La5P4As, (001) film, about 11 Å thick ({110} on the underlying cubic axes), with Sc for the outermost La; mTASK; work function 4.0 eV
(001)-oriented tetragonal Ta-Nb compound TaNb2 surface [I4/mmm], 19.7 Å film; r²SCAN; work function 3.6 eV